DFT results

PBEsol gives Nb2O9Sn3Sr [#164] a theoretical density of 5.510 g cm⁻³, a mean nearest-neighbour (NN) spacing of 2.091 Å, an a of 5.769 Å, a unit-cell edge length c of 8.088 Å and a mean first-shell distance ⟨R⟩ for the Sn site of 2.784 Å.
PBEsol predicts that O6PbSbTa [#216] has a theoretical density of 8.177 g cm⁻³, a mean nearest-neighbour (NN) spacing of 2.063 Å, an a of 7.896 Å and an average of the 12 shortest interatomic distances from the Pb site of 2.791 Å.
PBE predicts that NiAgIn [P63/mmc] has a theoretical density of 9.190 g cm⁻³, a mean nearest-neighbour (NN) spacing of 2.696 Å, an a of 4.581 Å, a unit-cell edge length c of 5.595 Å and an average of the 11 shortest interatomic distances from the Ag site of 2.862 Å.
PBE gives VW4 [Fmmm] a theoretical density of 16.69 g cm⁻³, a mean nearest-neighbour (NN) spacing of 2.690 Å, an a of 3.152 Å, a unit cell dimension b of 4.497 Å, a unit-cell edge length c of 22.07 Å and a mean first-shell distance ⟨R⟩ for the W site of 2.848 Å.
PBEsol predicts that Co3Mn [Pm-3m] (+0.5% biaxial strain in the (001) plane) (remark: doubtful) has a theoretical density of 9.529 g cm⁻³, a mean nearest-neighbour (NN) spacing of 2.422 Å, a shortest Mn–neighbor distance in the first coordination shell of 2.422 Å, a first-shell Mn bond distance (max.) of 2.434 Å and a strain perpendicular to the (001) plane of -0.465 %.
PBE gives ZnO [P63mc] a theoretical density of 5.485 g cm⁻³, a mean nearest-neighbour (NN) spacing of 1.999 Å, an a of 3.272 Å, a unit-cell edge length c of 10.63 Å and an average of the 4 shortest interatomic distances from the O site of 2.000 Å. As measured, ZnO (zincite, P63mc) has a density of 5.606 g/cm³.
PBE predicts that Be2CdHgSe4 [#156] has a theoretical density of 5.763 g cm⁻³, a mean nearest-neighbour (NN) spacing of 2.354 Å, an a of 3.994 Å, a unit-cell edge length c of 13.49 Å and a mean first-shell distance ⟨R⟩ for the Se site of 2.403 Å.
rev-vdW-DF2 predicts that ReTe4W [#187] has a theoretical density of 9.485 g cm⁻³, a mean nearest-neighbour (NN) spacing of 2.720 Å, an a of 3.600 Å, a unit-cell edge length c of 13.73 Å and an average of the 3 shortest interatomic distances from the Te site of 2.720 Å.